* Ti₃SnO₈ [Cmmm]: r2SCAN density 4.99 g/cm³, energy above competing phases 35 meV/atom, cohesive energy 6.26 eV/atom
* perovskite TbGaO₃: r2SCAN density 8.33 g/cm³, energy above competing phases 24 meV/atom
* PdGeSe [P213]: r2SCAN+rVV10 density 7.72 g/cm³, energy above competing phases 28 meV/atom, cohesive energy 4.16 eV/atom
* RbNb₄O₅F [P4/mmm]: r2SCAN density 6.26 g/cm³, energy above competing phases -27 meV/atom, cohesive energy 6.32 eV/atom, states at Fermi level 0.18 per eV per atom
* CaBi₂O₄ [C2/m]: r2SCAN+rVV10 density 7.33 g/cm³, energy above competing phases 24 meV/atom, cohesive energy 4.57 eV/atom
* ScAsS [Pnma]: r2SCAN+rVV10 density 4.67 g/cm³, energy above competing phases 27 meV/atom, cohesive energy 5.01 eV/atom, states at Fermi level 0.01 per eV per atom
* Tm₃Sb [P4₂/n]: r2SCAN density 9.28 g/cm³, states at Fermi level 0.78 per eV per atom
* SrScIO₆ [P3̄1c]: r2SCAN density 4.53 g/cm³, energy above competing phases -46 meV/atom, cohesive energy 4.77 eV/atom
* Cu₂GeTe₂Se [Cmc2₁]: r2SCAN density 5.90 g/cm³, energy above competing phases 46 meV/atom, cohesive energy 3.27 eV/atom
* Hg₂ZnS₃ [Cc]: r2SCAN+rVV10 density 6.70 g/cm³, energy above competing phases 35 meV/atom, cohesive energy 2.52 eV/atom
* ordered In₀.₅Al₀.₅N [Pmc2₁]: r2SCAN+rVV10 density 5.55 g/cm³, energy above competing phases 36 meV/atom, cohesive energy 4.87 eV/atom
* Li2CaGeO4 [I-42m]: r2SCAN density 3.65 g/cm³, energy above competing phases -15 meV/atom, cohesive energy 4.99 eV/atom
* Lu2Hf2O7 [C2/m]: r2SCAN density 7.92 g/cm³, energy above competing phases 129 meV/atom, cohesive energy 7.47 eV/atom [measured: Lu2Hf2O7 (defect-fluorite, Fm-3m): density = 9.95 g/cm³]
* MgCuSb [Pnma]: r2SCAN density 5.93 g/cm³, energy above competing phases 87 meV/atom, cohesive energy 2.96 eV/atom, states at Fermi level 0.06 per eV per atom
* La2Zn5Pb [Cmcm]: r2SCAN density 7.67 g/cm³, energy above competing phases 8 meV/atom, cohesive energy 2.72 eV/atom, states at Fermi level 0.46 per eV per atom
* Ca₂TaMoO₆ [P2₁/c]: r2SCAN+U density 6.14 g/cm³, energy above competing phases -35 meV/atom
* Mg₃VO₄ [I4/mmm]: r2SCAN+U density 4.09 g/cm³, energy above competing phases 15 meV/atom
* Hf3Zr9O4 [R32]: r2SCAN density 8.30 g/cm³, energy above competing phases 4 meV/atom, cohesive energy 6.61 eV/atom, states at Fermi level 0.35 per eV per atom
* Pr2Si [Pnma]: r2SCAN density 5.87 g/cm³, energy above competing phases 20 meV/atom, states at Fermi level 0.40 per eV per atom
* CaSc₂O₄ (calcium scandium oxide) [Pnma]: r2SCAN density 3.92 g/cm³, energy above competing phases -17 meV/atom, cohesive energy 6.76 eV/atom [measured: density = 3.89 g/cm³]
* TaMo4 [I4/mmm]: r2SCAN density 11.68 g/cm³, energy above competing phases -2 meV/atom, cohesive energy 6.19 eV/atom, states at Fermi level 0.37 per eV per atom
* Ir₂HfSi [Pnma]: r2SCAN density 15.98 g/cm³, energy above competing phases 38 meV/atom, cohesive energy 7.30 eV/atom, states at Fermi level 0.541 per eV per atom
* Y₄ThN₅ [I4/m]: r2SCAN density 7.16 g/cm³, energy above competing phases 3 meV/atom, cohesive energy 6.55 eV/atom, states at Fermi level 0.15 per eV per atom
* CdAlSbS [R3m]: r2SCAN+rVV10 density 4.51 g/cm³, energy above competing phases 36 meV/atom, cohesive energy 3.29 eV/atom